Computed values

A free-standing 1.8 nm thick (112) film of TaAs (space group I41md) (16 atomic layers, unlike faces with the top one Ta-terminated, 300 K, current along [1-10]) was studied in PBEsol + non-self-consistent spin-orbit coupling on rescaled r2SCAN geometries (remark: not checked against measurements; functionals differ widely on its moments; run without spin, though it may be magnetic), where its ballistic conductance per unit width at E − EF = -0.2 eV equals 2.77 G₀/nm, its ballistic conductance per unit width at E − EF = -0.1 eV equals 3.90 G₀/nm, its ballistic conductance per unit width at E − EF = +0.1 eV equals 2.82 G₀/nm and its ballistic conductance per unit width at E − EF = +0.2 eV equals 2.81 G₀/nm. the reaction SiH3(OH)⁺(g) → SiH3(g) + OH⁺(g) was studied in ωB97M-V//ωB97X-D3(BJ) (remark: not checked against measurements), where its ΔE_diss(0 K) equals 7.40 eV. Within a mean-field microkinetic model on optB88-vdW//rev-vdW-DF2 (worse than guessing on published processes), the thermal NiSi ALD sequence Ni(tmeda)Cl2/purge/Si2Cl6/purge/H2/purge on Ni/Si-terminated NiSi(111) (doses: 10 Pa for 2 s then 100 Pa for 10 s then 100 Pa for 10 s, with 5 s purges, tmeda: tetramethylethylenediamine) (remark: this model missed its lab check; growth from the precursor alone may be false; the model has no sink for the precursor's carbon, so any that stays limits growth; some by-products' volatility is assumed; self-limited growth, off the film's composition; the amount may depend on the film's assumed reach) is found to have a net Ni deposition per ALD cycle at 300 °C of 1.9 atoms/nm² and a net Si deposition per ALD cycle at 300 °C of 0.89 atoms/nm². An F atom (in F2N; bonded to N; one of 2 alike) of reacted NF3 (split into CH3F2N (with CH3 from the slab, with no bond to the surface) and F (on Si)) on amorphous SiO2 with 4.1 Si-CH3 groups/nm² (surface coverage 0.69 nm⁻²) was studied in HSE06 ΔSCF on r2SCAN+rVV10 geometries (remark: not checked against measurements; one small patch, and a learned potential made the glass; other products may be lower), where its F 1s binding energy shift relative to F bonded to N in gas-phase NF3 equals -2.36 eV. gaseous AlBrI2 (name: bromodiiodoaluminium) was studied in ωB97M-V//ωB97X-D3(BJ), where its vertical ionization energy equals 9.85 eV and its adiabatic ionization energy equals 9.50 eV. Al on Si's site next to Ga on Si's site in diamond cubic Si (space group Fd-3m) (in its lowest form at each charge) was studied in HSE, where its relaxation volume (charge state -1, electron reservoir at the VBM) equals 9.1 Å3, its defect relaxation volume in charge state -1 at EF = E_CBM equals 12.0 Å3, its formation energy shift per percent of tensile biaxial (001) strain, q = -1, at EF = EV equals -70 meV/%, its rate of change of the formation energy with uniaxial-stress tensile strain along [110], q = -1, Fermi energy at the valence band edge, lowest value over orientations equals -58 meV/% and its formation energy change per unit tensile strain under [110] uniaxial stress, highest value over orientations, q = -1, EF at the valence band maximum equals -8 meV/%. Within a collision-limit estimate on PBE0-D3(BJ), the gas-phase reaction SnCl2(SMe2) → SnCl2 + Me2S (remark: not checked against measurements) is found to have a common logarithm of an upper bound on the high-pressure-limit rate constant in s⁻¹ at 200 °C of 8.2, a common logarithm of an upper bound on the high-pressure-limit rate constant in s⁻¹ at 300 °C of 9.8 and a common logarithm of an upper bound on the high-pressure-limit rate constant in s⁻¹ at 400 °C of 11.0. the gas-phase reaction Ta(tBu)Cl4 → TaCl4 + tBu was studied in ωB97M-V//PBE0-D3(BJ), where its bond strength as the dissociation enthalpy at T = 298 K equals 170.5 kJ/mol, its ΔG_rxn at 298 K and 1 bar equals 113 kJ/mol, its ΔG_rxn at 500 K and 1 bar equals 73 kJ/mol and its ΔG_rxn at 700 K and 1 bar equals 35 kJ/mol. The point defect Mo(In) in bixbyite indium oxide (space group Ia-3, #206) (In site with C2 symmetry, charge state +3, free-carrier scattering neglected) was studied in r2SCAN + T-matrix and Boltzmann transport (remark: this method missed its lab check on dopants that give free carriers; the defect's scattering is probably a little low), where its critical defect density nc for a 10% loss of lattice thermal conductivity (LTC) at 300 K equals 4.3e+19 per cm³ and its critical defect density nc for a 50% loss of lattice thermal conductivity (LTC) at 300 K equals 8.4e+20 per cm³. PH2 adsorbed on Al/Rh-terminated RhAl(110) was studied in rev-vdW-DF2, where its Bader charge on the adsorbate (net) equals -0.08 e, its change in work function due to adsorption of one adsorbate per 1.01 nm² equals -0.24 eV and its highest harmonic vibrational frequency of the adsorbate equals 2286 cm-1. an intermediate of the gas-phase oxidative addition Rh(acac) + SiH2Cl2 → Rh(SiH2Cl)(acac)Cl (triplet, with both the old and the new bonds, off the path; acac: acetylacetonate) was studied in ωB97X-D3(BJ), where its rhodium–hydrogen interatomic distance for the additional bond joining the reactants equals 1.69 angstrom, its Rh-H Mayer bond order (extra bond between the reactants) equals 0.48, its overall charge on the first reactant's atoms by Hirshfeld (stockholder) partitioning equals 0.04 e and its total spin population on the atoms of the first reactant equals 1.87. rock-salt-structured MgO with Mg-site Be substitution (1 in 16 f.u.) ((111)-oriented film under -2% biaxial strain, space group Cm) was studied in GGA-PBEsol (remark: not checked against measurements), where its frequency of the lowest optical mode at Γ in the 32-atom cell without LO-TO splitting equals 202 cm-1 and its highest long-wavelength optical phonon frequency (32-atom cell, no longitudinal-transverse splitting) equals 690 cm-1. cyclo[CCCH2CH2CH(O)CCHCH2]* → CCHCH2CCCH2CH2CHO* on Ir(211) was studied in RPBE//rev-vdW-DF2, where its barrier height from the adsorbed reactant to the transition state equals 0.86 eV. The reaction [C4H10N]* + MoO2Cl2 → Cl* + [C4H10N]MoO2Cl* at a full inhibitor layer of butylamine (bound by BuNH2 → C4H10N* + ½ H2; 5.9 per nm²), less one molecule per cell, on clean Mo(110) (1.54 nm² surface unit cell, gas-phase pressure of 10 Pa) was studied in transition-state theory on rev-vdW-DF2//r2SCAN+rVV10 (remark: not checked against measurements; from a constrained structure, not a true saddle; the adsorbed precursor is ionized, so this holds only at about one per cell; the top may be a constrained point on the way into the layer; with estimated vibrations), where its log10 of the forward rate constant from the adsorbed state (s⁻¹) at 400 °C equals 4.5. Within HSE06 on r2SCAN geometries, an O atom (bonded to 1 In and 3 Zn; 3.59 Å from the defect) at an O vacancy (charge 0; the missing O was bonded to 3 In and 2 Zn; nearest metals In at 1.5 Å, Zn at 2.2 Å, Zn at 2.3 Å, In at 2.6 Å and In at 2.6 Å) in amorphous indium zinc oxide with an atomic In:Zn ratio of 1:5 (remark: such values missed their lab check; a learned potential made the glass) is found to have an oxygen-17 quadrupolar coupling C_Q of -3.07 MHz. Within ωB97M-V/C-PCM//B3LYP-D4, neutral Si–N hydrolysis of Si(NH2)2F-NHSiH3 (Si3N4 cluster model) in water (1 further explicit water, in pure water, an alternative to the lowest path found, associative path) (remark: this method missed its lab check; ωB97M-V's Si-N barriers are far below those from measured etch rates) is found to have a maximum Gibbs energy rise from the reactants or any minimum to a later transition state at 25 °C of 76.8 kJ/mol. the gas-phase dissociative electron attachment e⁻ + AlMe2(GeH3) → AlMe(GeH3) + CH3⁻ was studied in ωB97M-V//ωB97X-D3(BJ) (remark: not checked against measurements), where its 0 K thermochemical limit for the reaction equals 3.49 eV. Within ωB97M-V//ωB97X-D3(BJ), the gas-phase dissociation AlCl2(AsH3)⁻ (in loosely held pieces) → AlCl(AsH3) + Cl⁻ (remark: not checked against measurements) is found to have a ΔE_diss(0 K) of 1.76 eV. Within scalar-relativistic ωB97M-V, an isolated pair of neutral Ar and Cr atoms (lowest electronic state found, classical scattering by the repulsive part of the potential, by centre-of-mass energy) (remark: not checked against measurements) is found to have a σm at 100 eV of 3.31 Å², a σm at 300 eV of 1.89 Å², a σm at 1000 eV of 0.943 Å² and a σm at 3000 eV of 0.436 Å². Within RPBE//r2SCAN+rVV10, the reaction La(CH3COO)* + 2 F* → La vacancy + LaF2(CH3COO)(g) at a top La atom (originally bonded to 9 F) on LaF3(0001) facet (periodic surface cell, 1.33 nm² in area) (remark: not checked against measurements) is found to have an energy change on desorption of the etch product of 2.58 eV. one Ta atom on free-standing pristine monolayer GaSe was studied in rev-vdW-DF2 on r2SCAN+rVV10 geometries (remark: not checked against measurements; a trap on the path costs more to leave; the highest hop lies on one face, not in the crossing), where its through-plane migration barrier across the sheet from the landing site equals 0.13 eV. Within transition-state theory on r2SCAN+rVV10, the reaction MoCl5 → MoCl4* + Cl* at a full inhibitor layer of acetylacetone (enol) (bound by Hacac → C5H7O2* + ½ H2; 2.7 per nm²), less one molecule per cell, on clean W(110) (1.48 nm² surface unit cell, gas-phase pressure of 10 Pa) (remark: not checked against measurements; from a constrained structure, not a true saddle; other bonds change too; the product can fall back, so it assumes a further step that takes 1 s; with estimated vibrations) is found to have a log10 of the net rate per site in s⁻¹ at 250 °C, ignoring competing reactions of -0.9, a log10 of the net rate per site in s⁻¹ at 400 °C, ignoring competing reactions of -0.5 and a log10 of the net rate per site in s⁻¹ at 550 °C, ignoring competing reactions of -0.2. O atom loss from gaseous TaO(NH2)2 to form Ta(NH2)2 was studied in B2GP-PLYP-D3(BJ)//ωB97X-D3(BJ) (remark: not checked against measurements), where its bond dissociation energy at 0 K equals 8.37 eV. The point defect Sn(As) in alpha-arsenic triselenide (site 4e (3 × Se, mean bond length 2.42 Å)) was studied in DD-RSH-CAM, where its r_min(Sn–Se), charge state q = +1 equals 2.54 angstrom, its off-center distance of the Sn dopant, charge state +1 equals 0.42 angstrom, its r_min(Sn–Se), charge state q = 0 equals 2.61 angstrom, its off-center distance of the Sn dopant, charge state 0 equals 0.12 angstrom, its r_min(Sn–Se), charge state q = -1 equals 2.68 angstrom and its off-center distance of the Sn dopant, charge state -1 equals 0.35 angstrom.